DFT results

DFT-r2SCAN predicts that monoclinic AlO64Sc31 in Cm has a mass density of 4.04 g cm⁻³, an energy relative to competing phases of 92 meV per atom and a cohesive energy Ec of 6.35 eV per atom.